Computed values

With WC, we obtain for ZrHf₃N₄ (Pmm2, no. 25) a density of states within about 0.2 eV of the Fermi energy of 0.269 states/eV per atom.